monoclinic HfO2, Si-Si pair (Si(Hf)–Si(Hf)), charge -1, spin 1/2, about C1 symmetry, nucleus: Hf with 7 O at 2.04 to 2.23 Å, 3.46 Å from the atom with the most spin
functional: PBEsol on HSE06 geometries
remark: this charge is never the stable one
net spin on the atom (in its Voronoi cell): 0.010 electrons

clean Si(001)-2×1, strained by +1.5% in its plane, reaction Bi (second layer) + Si (top layer) → Bi (top layer) + Si (second layer) (direct exchange between the top two layers; the two bonded atoms swap places directly, with no adatom or vacancy to help), 2.44 nm² cell
functional: transition-state theory on r2SCAN+rVV10
remark: not checked against measurements; a bare dimer is flat rather than buckled in some state; on this stretched face a flat dimer may be lower
log10 of the rate constant of crossing the barrier in s⁻¹ (from an intermediate, 400 °C): 6.7
log10 of the rate constant of crossing the barrier in s⁻¹ (from an intermediate, 600 °C): 8.1
log10 of the rate constant of crossing the barrier in s⁻¹ (from an intermediate, 800 °C): 9.0
log10 of the rate constant of crossing the barrier in s⁻¹ (from an intermediate, 1000 °C): 9.6

InP (F-43m) with Cl on 3.12% of the P sites (6.1×10²⁰ cm⁻³), periodic array of neutral dopants, at the undoped r2SCAN+rVV10 lattice, site symmetry m, no spin-orbit coupling
functional: HSE06 on r2SCAN geometries
remark: not checked against measurements
computed band gap of the undoped host: 1.393 eV

clean α-Al2O3(0001) surface, etch step COF2(g) → COF (on 1 Al and 1 O) + F (on 1 Al), with the surface's Al-Al, Al-O and Al-O parted (COF2 breaking its C-F bond), lateral cell size: 1.37 nm²
functional: r2SCAN+rVV10
remark: so low a frequency is only rough
lower bound on the transition state's imaginary frequency: 162 cm-1